[RPA@r²SCAN] NaCl-type ZnTe: formation energy = -0.28 eV per atom; vs experiment: ZnTe (F-43m): formation enthalpy = -119.3 kJ/mol, or -0.6182 eV/atom (298 K)
[PET-OMat-S (machine-learned potential)] CsCl-type CoFe: formation energy = -0.06 eV per atom